rev-vdW-DF2 gives ordered Hf0.5Zr0.5Ge(010) in Pmc2_1, #26 (16.0 Å slab) a DOS within ~0.2 eV of E_F of 0.629 states/eV per atom.